Formula & System & Functional & Remark & Initial-state In 1s core-level shift (CLS) from the mean In binding energy in the defect-free film [eV] & Defect-induced initial-state shift in the In 1s binding energy of the same atom [eV] \\
\hline
amorphous InGaZnO4 of low density (5.24 g/cm³) & In atom (bonded to 5 O; 2.95 Å from the defect) at interstitial H (charge +1; as a hydroxyl; nearest metals Zn at 2.4 Å, In at 2.6 Å, Zn at 2.6 Å, Zn at 2.8 Å and In at 2.9 Å) & r2SCAN & not checked against measurements; a learned potential made the glass; without the cell's charged background, about 0.2 eV higher per unit of positive charge; with the core hole its sign may differ & -0.03 & 0.19 \\